| Compound | Case | Functional | Remark | Result |
|---|---|---|---|---|
| SiF(ads) + H(ads) → HF(ads) + Si(ads) on Ni/Si-terminated NiSi(111) | - | RPBE//rev-vdW-DF2 | - | energy barrier measured from the isolated adsorbed reactants 2.23 eV |
| Si | Al-vacancy complex, charge +1, atom: Al with 6 Si at 2.77 to 2.83 Å, part of the defect | r2SCAN ΔSCF | such values missed their lab check, which had only other elements; HSE06 may give another structure; one k-point can split like atoms by about 0.3 eV; less sure, as charge may have moved towards the hole | Al 2p BE shift referenced to the aluminum-on-silicon defect with charge -1 2.06 eV; final-state relaxation contribution to the Al 2p BE shift (reference: Al on the Si sublattice at charge -1) -0.26 eV |